Task: estimate the B2GP-PLYP-D3(BJ)//ωB97X-D3(BJ) result for the gas-phase dissociative electron attachment e⁻ + SnMeF → SnF + CH3⁻ (remark: not checked against measurements).
Answer: thermodynamic threshold (T = 0 K) 2.42 eV